Computed values

## NiMnBr4 (P21212)
r2SCAN+U+rVV10 results
largest site-resolved magnetic moment: 4.51 Bohr magnetons
magnetic polarization J: 0.00 T
energy by which FM order is favored over the best competing order: -47.4 meV per magnetic atom

## CrN (chromium(III) nitride) (I4/mcm)
DFT-r2SCAN results
formation energy per atom: -0.57 eV/atom
experimental value: CrN (NaCl type, Fm-3m): formation enthalpy = -118.1 kJ/mol

## Mn6Zn2CN (P4/mmm)
DFT-r2SCAN results
remark: the magnetic order is undecided
largest site-resolved magnetic moment: 3.27 Bohr magnetons
magnetic polarization J: 0.54 T
absolute DOS spin polarization at EF: 15 %
energy by which FM order is favored over the best competing order: -18 meV per magnetic atom

## Cs4PdHgSb2 (C2/m)
DFT-r2SCAN results
V/N: 42.4 Å3/atom

## Ba2PdTeO6 (Fm-3m)
DFT-r2SCAN results
net magnetic moment μ: 0.00 μ_B/atom

## PCl3 (phosphorus(III) chloride) (P-1)
r2SCAN+D4 results
V/N: 28.2 Å3/atom

## MgGa2ZrN4 (P-3m1)
r2SCAN+rVV10 results
net magnetic moment μ: 0.00 μ_B/atom

## Hf7Ge3O20 (C2)
DFT-r2SCAN results
density: 9.14 g/cm3
energy relative to competing phases: 32 meV/atom

## FeVO3 (P63/mmc)
r2SCAN+rVV10 results
density: 4.92 g/cm3
energy relative to competing phases: 117 meV/atom
E_coh per atom: 5.80 eV/atom

## YIrH6 (R-3m)
DFT-HSE06 results
calculated electronic band gap: 2.86 eV

## ZrTi2N3I3 (P21/m)
r2SCAN+rVV10 results
V/N: 22.1 Å3/atom

## NaZnAs (P-6m2)
DFT-HSE06 results
V/N: 23.1 Å3/atom

## TlCr(SeO4)2 (P-3)
r2SCAN+rVV10 results
V/N: 14.5 Å3/atom

## NaC4N3 (R-3c)
DFT-r2SCAN results
V/N: 14.0 Å3/atom

## ordered KI0.8Br0.2 (Immm)
r2SCAN+rVV10 results
density: 3.14 g/cm3
energy relative to competing phases: 6 meV/atom
E_coh per atom: 2.94 eV/atom

## ordered In0.5Ga0.5I (Pmma)
rev-vdW-DF2 results
formation energy per atom: -0.44 eV/atom

## Mo5P3S2 (P-6m2)
DFT-PBE results
density: 7.26 g/cm3
energy relative to competing phases: 152 meV/atom
E_coh per atom: 5.34 eV/atom
DOS at EF: 0.42 per eV per atom

## CsFe2Zn2As3 (P4mm)
DFT-PBE results
density: 5.68 g/cm3
energy relative to competing phases: 70 meV/atom
E_coh per atom: 2.92 eV/atom
DOS at EF: 0.20 per eV per atom

## cubic perovskite thallium magnesium trifluoride
G₀W₀@r2SCAN (with r2SCAN's spin-orbit coupling added) results
calculated spin-orbit-corrected G0W0 minimum direct gap: 6.89 eV
calculated ΔEg (direct minus fundamental, SOC-corrected G0W0): 0.07 eV

## CsAgCl2 (Cmcm)
DFT-r2SCAN results
calculated Eg (direct): 3.18 eV

## K4CdO2F2 (I4/mmm)
r2SCANh results
V/N: 20.1 Å3/atom

## RbFe(S2O3)2 (C2/m)
r2SCAN+U results
largest site-resolved magnetic moment: 3.93 Bohr magnetons
magnetic polarization J: 0.00 T
energy by which FM order is favored over the best competing order: -12 meV per magnetic atom

## B-type samarium sesquioxide
DFT-PBEsol results
density: 7.89 g/cm3
experimental value: density = 7.43 g/cm³ (monoclinic)

## BaLaScO4 (P4/nmm)
DFT-PBE results
net magnetic moment μ: 0.00 μ_B/atom

## AgCu6O8 (Fm-3m)
DFT-r2SCAN results
net magnetic moment μ: 0.01 μ_B/atom

## orthorhombic lanthanum gallium oxide
DFT-r2SCAN results
density: 7.21 g/cm3
energy relative to competing phases: -16 meV/atom
E_coh per atom: 6.02 eV/atom
experimental value: density = 7.208 g/cm³ (perovskite, from unit-cell volume)

## Na3Mg2PCl4 (R-3m)
r2SCAN+rVV10 results
density: 2.14 g/cm3
energy relative to competing phases: 16 meV/atom
E_coh per atom: 3.39 eV/atom

## CsTl4Cl5 (Cmcm)
DFT-PBE results
formation energy per atom: -1.22 eV/atom

## SrMn2O8 (Fddd)
r2SCAN+U results
formation energy per atom: -1.42 eV/atom

## Zr2Ir6B (Fm-3m)
DFT-r2SCAN results
formation energy per atom: -0.89 eV/atom

## K2NiF4 (I4/mmm)
DFT-PBE results
net magnetic moment μ: 0.00 μ_B/atom

## ScCu4In (F-43m)
DFT-r2SCAN results
net magnetic moment μ: 0.00 μ_B/atom